an independent-particle absorption spectrum (r2SCAN, shifted to HSE06's gap) run on SrTiN₂ (I-42d, no. 122) finished: birefringence Δn at 589 nm = 0.125, index of refraction n for 589 nm light = 2.59, calculated optical absorption edge minus bandgap = 0.06 eV
an independent-particle absorption spectrum (r2SCAN, shifted to HSE06's gap) run on rocksalt SrS finished: birefringence Δn at 589 nm = 0.000, index of refraction n for 589 nm light = 2.14, calculated optical absorption edge minus bandgap = 0.52 eV; vs experiment: refractive index = 2.107 (at 589 nm, 298 K)